TM predicts that the point defect Na_In in wolframite-type InVO4 in P2/c (on 1 of 4 sublattice sites) (remark: doubtful: it includes the strain energy of another functional's geometry) has a substitutional energy of 3.7 eV.
HSE06 gives the point defect Pt_Pd in V7Pd intermetallic in I4/mmm (on 1 of 4 sublattice sites) a substitutional energy of -1.5 eV.